{"compound": "YZrAs", "system": "(100) film, with a thickness of about 8 Å, orientation given in the ordered crystal's own axes", "method": "PBEsol+U", "electron work function [eV]": 3.57}
{"compound": "Au5Cu", "space_group": "P-62m", "system": "(10-10) surface, 12.7 Å film", "method": "WC", "electron work function [eV]": 5.04}
{"compound": "MgLaCu2", "space_group": "P6_3/mmc, No. 194", "system": "(10-10) surface, 11.9 Å thick film", "method": "GGA-PBEsol", "electron work function [eV]": 2.98}
{"compound": "AgInTiS3", "system": "(010) film, about 8 Å thick (on the ordered crystal's own axes), with Hg for the outermost In", "method": "r²SCAN", "electron work function [eV]": 5.04}